Simulation summary

YSc2N3 (P4/nmm, tetragonal), (001) face, slab thickness = 13.8 Å by r²SCAN+rVV10 => computed smallest valence-to-conduction band gap at the same k-point 0.400 eV